When the recoil ejection of SiCl from the surface of Si(111) surface capped with one H per outermost atom and then modified by adding HCl at an areal density of 0.9 nm⁻² (recoil: 9.623 eV to whole SiCl, direction: outward normal, Si-Si bonds to surface: 3, depth of group's Si below highest atom: 2.24 Å, cell: 1.15 nm², temperature: 0 K, one trajectory) is calculated with r²SCAN molecular dynamics, the SiCl kinetic energy perpendicular to the surface at 124.09 fs is 0.80 eV. When an O atom (neighbours Ga at 1.84 Å (which has 4 O), Ga at 1.87 Å (3 O), Zn at 2.03 Å (4 O); 3.14 Å from the defect) at an O vacancy holding one H (charge 0; as H on metal; the missing O was bonded to 2 Ga and 1 Zn; nearest metals Ga at 1.9 Å, Ga at 1.9 Å, Zn at 2.0 Å, Ga at 3.6 Å and Ga at 3.6 Å) in amorphous Ga-Zn oxide (Ga:Zn = 1:1) is calculated with LAK on r²SCAN geometries (remark: not checked against measurements; a learned potential made the glass; it may ionize in a larger cell; this form is never the stable one in HSE06), the ¹⁷O Fermi contact term is -98.0 MHz, the smallest-magnitude principal value of the ¹⁷O hyperfine tensor is -86.0 MHz, the ¹⁷O hyperfine coupling A_yy (intermediate-magnitude principal value) is -86.0 MHz and the principal ¹⁷O HFCC (largest in magnitude) is -123 MHz. We ran r2SCAN meta-GGA on polar orthorhombic Hf₀.₅Zr₀.₅O₂ (space group 29) with cation-site Bi at 18.8% and compensating O vacancies on 4.69% of the O sublattice (fully relaxed, single Hf₁₃Zr₁₃Bi₆O₆₁ SQS) (remark: not checked against measurements; uncertain, as one strain is very soft) and found that its bulk modulus (Voigt–Reuss–Hill average) is 178 GPa and its modulus of rigidity (Hill average) is 66 GPa. When gaseous InMe(CF3)⁻ (singlet, anion of: methyl(trifluoromethyl)indium) is calculated with ωB97X-D3(BJ), the Hirshfeld atomic charge of In is -0.08 e, the Hirshfeld charge of the methyl ligand is -0.39 e and the net charge on the trifluoromethyl ligand from Hirshfeld population analysis is -0.53 e. We ran PBEsol on r²SCAN geometries on Si substituting for Al at the I1 intrinsic stacking fault on (0001) in AlN (space group P6₃mc) (in the q = +1 charge state) (remark: not checked against measurements) and found that its dopant segregation energy at the site closest to the fault plane, taken from the side of the polar fault with the lower dopant energy, negative values meaning segregation is favored is 0.066 eV and its dopant segregation energy at the most favorable site near the fault, taken from the side of the polar fault with the lower dopant energy, negative values meaning segregation is favored is 0.009 eV. We ran r²SCAN on r²SCAN+rVV10 geometries on a C atom (in C4H12NSi; bonded to 3 H and N; one of 2 alike) of the adsorbed product of the step O-H* + SiMe2(NMe2)2 → O-SiMe2(NMe2)* + HNMe2 on amorphous SiO₂ with 4.1 OH groups/nm² (surface concentration Γ = 0.69 nm⁻²) (remark: one small patch, and a learned potential made the glass; the surface is metastable, as it has a lower form; the product may have lower forms) and found that its Q_Bader of C (ground state) is 0.34 e, its Bader charge of C with the core hole (hole charge included) is -0.80 e, its number of electrons gained by the adsorbate on core-hole formation from Bader analysis, which overestimates the charge transfer is 0.07 and its spread of initial-state C 1s binding-energy shifts over like sites (maximum minus minimum) is 0.17 eV. When gaseous RhMeCl2⁺ (cation of: dichloro(methyl)rhodium) is calculated with ωB97M-V//ωB97X-D3(BJ) (remark: a ground state's spin is unsure), the ground state multiplicity M is 2. We ran r²SCAN ΔSCF on r²SCAN+rVV10 geometries on a Cl atom (in Cl3Si; bonded to Si) of the adsorbed product of the step O-H* + SiCl4 → O-SiCl3* + HCl on hydroxylated m-ZrO₂(1̄11) at a bridging OH coverage of 4.5 nm⁻² (surface concentration Γ = 0.75 nm⁻²) (remark: its lab check passed, but had no case like this; the product may have lower forms) and found that its Cl 2p3/2 BE (vs. E_vac of the adsorbate-free surface, one-point calibration to experiment) is 205.04 eV. We ran r2SCAN meta-GGA on an O atom (bonded to 1 In and 2 Ga; 3.04 Å from the defect) at interstitial H (charge -1; as H on metal; nearest metals Ga at 1.9 Å, In at 1.9 Å, Ga at 3.2 Å, Ga at 3.2 Å and Ga at 3.4 Å) in amorphous InGaZnO₄ (remark: not checked against measurements; a learned potential made the glass; usually not the lowest form at this charge; includes a lasting rearrangement of the glass; without the cell's charged background, about 0.2 eV higher per unit of positive charge; with the core hole its sign may differ) and found that its O 1s binding energy shift in the initial-state approximation, relative to the O mean in the pristine film is 0.16 eV and its initial-state O 1s core-level shift (CLS) from the same atom's binding energy in the pristine structure is -0.04 eV. When the fragmentation of gaseous AlH₂(CF₃) into AlH₂ and CF₃⁻ upon electron capture is calculated with ωB97M-V//ωB97X-D3(BJ) (remark: not checked against measurements), the thermochemical onset at 0 K is 1.68 eV. We ran r2SCAN meta-GGA on WSi₂ (space group I4/mmm) (C11b crystal, shear plane (013), shear direction [100], cell otherwise free to relax) and found that its lowest phonon frequency on a small supercell's q-grid at shear strain γ = 17.5% (zone-center acoustic modes omitted, negative for an unstable mode) is 1.48 THz. When tetragonal P42/nmc HfO₂ with In substituting 18.8% of the cation sites and charge-compensating vacancies on 4.69% of the O sites (fully relaxed, single Hf₂₆In₆O₆₁ SQS) is calculated with r²SCAN+rVV10 (remark: this method missed its lab check; the tetragonal cell is distorted, and is tetragonal only on average), the average low-frequency dielectric constant at constant strain is 23.2, the smallest principal static relative permittivity, strain-clamped is 21.6, the intermediate principal component of the static permittivity tensor (clamped) is 22.8 and the highest principal static k value at fixed strain is 25.2.